1. CsCl-type PdAl: GGA-PBEsol (remark: not checked against measurements) Fermi surface area summed over both spins 38.1 Å⁻², mean Fermi velocity 10.8 ×10⁵ m/s, density of states at the Fermi level 0.312 states/(eV atom)
2. CN-covered Si-terminated (10$\bar{1}$1) surface of hexagonal MoSi$_{2}$, 1.07 nm² surface supercell: rev-vdW-DF2 (remark: not checked against measurements; the surface itself rearranges) mean formation energy per adsorbate (0.9 per nm², against CH4(g), NH3(g) and H2(g)) 1.90 eV, mean formation energy per adsorbate (3.7 per nm², against CH4(g), NH3(g) and H2(g)) 2.16 eV, mean formation energy per adsorbate (5.6 per nm², against CH4(g), NH3(g) and H2(g)) 2.29 eV, mean formation energy per adsorbate (7.5 per nm², against CH4(g), NH3(g) and H2(g)) 2.33 eV, mean formation energy per adsorbate (8.4 per nm², against CH4(g), NH3(g) and H2(g)) 2.36 eV
3. melt-quenched amorphous InGaZnO$_{4}$ (quench rate 270 K/ps), O atom (bonded to 1 In, 1 Ga and 1 Zn at 1.80 to 2.22 Å), undefected host, quenched structure no. 8: r²SCAN (remark: such values missed their lab check; a learned potential made the glass) quadrupole coupling C_Q of ¹⁷O 5.30 MHz, field-gradient asymmetry η 0.56
4. AsGaIn≡As• centre near the interface of Al$_{2}$O$_{3}$ on As-terminated In$_{0.5}$Ga$_{0.5}$As(001), 1.4 Å into the In0.5Ga0.5As from interface 2, the lower As-terminated (001) face of In0.5Ga0.5As against Al2O3, total charge 0, reaction: among the atoms of As• + HF, a step that breaks As-H and forms As-H: HISS + transition-state theory with a kT/h prefactor (remark: one path at one site in one model; a more direct path may be much lower; the dangling bond's spin starts on another atom; more than one step, with one saddle converged; not checked against measurements) log10 of the zero-point-corrected forward rate per second (at 125 °C) -17.1, log10 of the zero-point-corrected forward rate per second (at 400 °C) -4.6
5. 3L MoS$_{2}$ (AbA/BcB/CbC), site order: bottom to top, uppercase = anion: optB86b-vdW (remark: not checked against measurements) spacing between the facing atomic planes of layers 1 and 2 (from the bottom) 3.038 Å, spacing between the facing atomic planes of layers 2 and 3 (from the bottom) 3.059 Å
6. wurtzite GaN in P63mc, Sr on Ga's site, charge -1: GGA-PBEsol (remark: from a small supercell, whose images affect the defect strongly) distance from Sr to N (the 3 nearest N) 2.29 Å, stretching force constant between Sr and N (the 3 nearest N) 8.8 eV/Å², distance from Sr to N (the 4th nearest N) 2.33 Å, stretching force constant between Sr and N (the 4th nearest N) 7.6 eV/Å²
7. first transition state in the aqueous cleavage of the Si-O bond of SiF3-OSi(OH)3 (a cluster model of SiO2) by water (helped by ethylenediamine), 3 further explicit waters, etchant at 1 mol/L, associative path; at this point: Si-O forms: B3LYP-D4/C-PCM Si-O distance (bond to the leaving group) 1.579 Å, magnitude of the imaginary frequency 52 cm-1, Si-O distance (forming bond) 2.607 Å, angle between the forming bond and the bond to the leaving group 79 degrees
8. dissociative ionization of gaseous HNiPr$_{2}$ to CH$_{3}$CHNHCH(CH$_{3}$)$_{2}$⁺ + CH$_{3}$ + 2e⁻ by electron impact, parent molecule: diisopropylamine: B2GP-PLYP-D3(BJ)//ωB97X-D3(BJ) (remark: this method's mean absolute error is over its lab check's limit) thermochemical threshold energy at 0 K 8.37 eV
9. non-crystalline In–Ga–Zn oxide with [In]:[Ga]:[Zn] = 3:1:2, O atom (bonded to 1 In, 1 Ga and 1 Zn; 3.82 Å from the defect) at an O vacancy (charge +2; the missing O was bonded to 3 In and 1 Ga; nearest metals Ga at 2.2 Å, In at 2.3 Å, In at 2.4 Å, In at 2.5 Å and Zn at 3.2 Å): r²SCAN (remark: not checked against measurements; a learned potential made the glass; without the cell's charged background, about 0.2 eV higher per unit of positive charge; with the core hole its sign may differ) initial-state O 1s binding-energy shift (relative to its element's mean in the defect-free film) 0.27 eV, initial-state O 1s binding-energy shift (relative to the same atom without the defect) 0.06 eV
10. the gas-phase dissociative ionization e⁻ + InMe(PH3) → InMe + PH3⁺ + 2 e⁻: PBE0-D3(BJ)//ωB97X-D3(BJ) (remark: not checked against measurements) thermochemical threshold energy at 0 K 9.89 eV
11. gas-phase fragmentation of the OH⁻ anion to O⁻ and atomic H: ωB97M-V//ωB97X-D3(BJ) (remark: not checked against measurements) dissociation energy at 0 K 4.62 eV
12. cation–anion co-doped tetragonal ZrO$_{2}$ (P42/nmc) with Gd on 3.12% of cation sites and F on 1.56% of anion sites, σ = 0, single SQS configuration, Zr$_{31}$GdO$_{63}$F: r2SCAN+rVV10 (remark: not checked against measurements) shortest edge of the pseudocubic cell 5.095 Å, middle edge of the pseudocubic cell 5.095 Å, longest edge of the pseudocubic cell 5.212 Å